Computed values

LAK on r²SCAN geometries gives a Zn atom (bonded to 5 O; 2.32 Å from the defect) at an O vacancy (charge +2; the missing O was bonded to 3 Ga and 1 Zn; nearest metals Ga at 2.1 Å, Zn at 2.3 Å, Ga at 2.4 Å, Ga at 2.4 Å and Ga at 3.1 Å) in amorphous InGaZnO4 of low density (5.53 g/cm³) (remark: such values missed their lab check; a learned potential made the glass; the sign means little, as η is near 1) a C_Q(⁶⁷Zn) of 27.5 MHz.